DFT results

crystal  space group  case  method  remark  result
AsLa2Se  P4/mmm  (110)-oriented surface, 12.1 Å slab  optB88-vdW  doubtful  density of states N(E) averaged over approximately E_F ± 0.2 eV 0.304 states/eV per atom
BaCrS2  P4/nmm  (001) surface, 9.0 Å film  hybrid DFT (HSE06)  doubtful: it includes the strain energy of another functional's geometry  surface energy 0.38 J m⁻²
AlInMgSe4  I-4  Ge replacing Al (GeAl), substitution level 1/8  DFT (r2SCAN)  -  substitution energy E_sub 2.86 eV
Nb12TaTi2  I4/m  -  DFT (PBEsol)  -  C33 251.3 GPa; C44 25.07 GPa; maximum phonon frequency at Γ (simulation cell) 198.8 cm⁻¹; excess enthalpy over a mechanical mixture of I4/m TiNb4 and I4/m TaNb4 1.388 meV/atom; VRH Poisson's ratio 0.408; longitudinal acoustic velocity (polycrystalline average) 4.967 km/s
AuO8RbS2  P-1  neutral vacancy on the O sublattice (VO) (site 2 of 4), vs. pure elements, 36 atoms/cell  hybrid DFT (HSE06)  -  E_form 1.48 eV
Ge3MoSiW  Cm  -  DFT (r2SCAN)  -  density of states N(E) averaged over approximately E_F ± 0.4 eV 0.175 states/eV per atom
InIrRhZr  I-4m2  Cu replacing Ir (CuIr), substitution level 1/8  hybrid DFT (HSE06)  -  density of states N(E) averaged over approximately E_F ± 0.4 eV 0.271 states/eV per atom
Fe4NiPt4  I4/mmm  (100)-oriented surface, 8.1 Å slab  hybrid DFT (HSE06)  doubtful: it includes the strain energy of another functional's geometry  surface energy 2.13 J m⁻²
AuBa2Ge3In4  P-4m2  Hg replacing In (HgIn) (site 3 of 3), doped with 12.5% mercury  r2SCAN+SOC  -  density of states N(E) averaged over approximately E_F ± 0.4 eV 0.367 states/eV per atom
BCo6Si2  P-62m  neutral B self-interstitial (B_i), 27-atom simulation cell  hybrid DFT (HSE06)  -  density of states N(E) averaged over approximately E_F ± 0.4 eV 0.184 states/eV per atom; spin polarisation near the Fermi level -10.67 %; net spin magnetization integrated over the cell 21.15 μ_B; largest on-site spin moment 1.571 μ_B
Ag6GaZn  P4/mmm  -  DFT (r2SCAN)  -  density of states N(E) averaged over approximately E_F ± 0.4 eV 0.280 states/eV per atom
Hf2ZrC2N  P-3m1  (11-20) surface, 6.5 Å film  DFT (r2SCAN)  -  surface energy 3.40 J m⁻²
Li5O6Re  C2/m  Pb replacing Li (PbLi) (site 1 of 3), substitution level 1/20  DFT (PBEsol)  doubtful  calculated largest gap near E_F 1.199 eV
PdPt5Zn4  P4/mmm  (110)-oriented surface, 7.9 Å slab  HISS  -  calculated bandgap energy 0.00 eV
Ca3Cu7Ga2  C2/m  neutral vacancy on the Ca sublattice (VCa) (20-fold site), 36-atom simulation cell  DFT (r2SCAN)  -  average outward displacement of the defect's nearest neighbors -0.057 angstrom; maximum displacement of a host atom from its unrelaxed position 0.405 angstrom
CoCuRu  P-3m1  (10-10)-oriented surface, 6.7 Å slab  DFT (r2SCAN)  -  density of states N(E) averaged over approximately E_F ± 0.2 eV 0.858 states/eV per atom; spin polarisation near the Fermi level -27.50 %; largest on-site spin moment 2.017 μ_B